An Ag atom occupying a Zn lattice site in wurtzite OZn (P6_3mc, hexagonal) (charge 0, spin 1/2, about C3v symmetry, nucleus: Zn with 4 O at 1.94 to 1.98 Å, 3.3 Å from the atom with the most spin, mean of 6 alike) was studied in r²SCAN on HSE06 geometries (remark: the isotropic part lacks core polarization), where its a_iso(⁶⁷Zn) equals -2.21 MHz and its axial hyperfine parameter b(⁶⁷Zn) (where A∥ = a + 2b) equals -0.23 MHz. Within DD-PBE0 on HSE06 geometries, a Ga monovacancy in GaInO4Zn (P2/m, monoclinic) (Ga and Zn ordered in rows, charge -2, spin 1/2, about Cs symmetry, nucleus: Zn with 4 O at 1.95 to 2.01 Å, 1.97 Å from the atom with the most spin, mean of 2 alike) (remark: this charge is never the stable one; a lower, rearranged state exists; the state is in doubt; the isotropic part lacks core polarization) is found to have an a_iso(⁶⁷Zn) of -17.6 MHz and an axial hyperfine parameter b(⁶⁷Zn) (where A∥ = a + 2b) of -1.77 MHz.